{"compound": "BaPtTeO₆(112̄0) slab", "space_group": "P312, trigonal", "system": "5.3 Å film", "method": "optPBE-vdW", "remark": "doubtful: it includes the strain energy of another functional's geometry", "E_surf [J/m²]": 1.2}
{"compound": "Ta₃Mo₅(1 0 0) slab", "space_group": "I4mm, tetragonal", "system": "9.0 Å film", "method": "PET-OMAD-S (machine-learned potential)", "E_surf [J/m²]": 2.9}
{"compound": "Ti₃C₂N(0 1 0) slab", "space_group": "Immm, orthorhombic", "system": "10.6 Å film", "method": "r2SCAN", "E_surf [J/m²]": 1.6}
{"compound": "TiNi₄(1 1 0) slab", "space_group": "I4/m, tetragonal", "system": "4.0 Å film", "method": "MEAM (force field)", "E_surf [J/m²]": 2.3}
{"compound": "V2ZnN", "space_group": "P63/mmc", "system": "(10-10) surface, 12.4 Å film", "method": "HISS", "remark": "doubtful: it includes the strain energy of another functional's geometry", "E_surf [J/m²]": 2.7}
{"compound": "Rb₂HOCl(0 1 0) slab", "space_group": "P2₁/m, monoclinic", "system": "6.6 Å film", "method": "r2SCAN", "E_surf [J/m²]": 0.3}
{"compound": "Mg₃Y₃Pd₂Au(101̄0) slab", "space_group": "P6̄2m, hexagonal", "system": "6.4 Å film", "method": "mBEEF", "remark": "doubtful: it includes the strain energy of another functional's geometry", "E_surf [J/m²]": 1.2}
{"compound": "KCaSbI₆(112̄0) slab", "space_group": "P312, trigonal", "system": "11.8 Å film", "method": "HSE06", "E_surf [J/m²]": 0.1}
{"compound": "Hf4RuRh3", "space_group": "I4/mmm", "system": "(100) surface, 11.3 Å film", "method": "r2SCAN", "E_surf [J/m²]": 1.7}
{"compound": "Sc₂Zr₃Zn₂(112̄0) slab", "space_group": "R3m, rhombohedral", "system": "11.9 Å film", "method": "HSE03", "remark": "doubtful: it includes the strain energy of another functional's geometry", "E_surf [J/m²]": 1.6}
{"compound": "FrLuS₂(112̄0) slab", "space_group": "R3̄m, rhombohedral", "system": "4.0 Å film", "method": "PBEsol", "E_surf [J/m²]": 0.4}
{"compound": "RaAgPoF", "space_group": "P4/nmm", "system": "(101) surface, 8.4 Å film", "method": "SCAN+rVV10", "remark": "doubtful: it includes the strain energy of another functional's geometry", "E_surf [J/m²]": 0.5}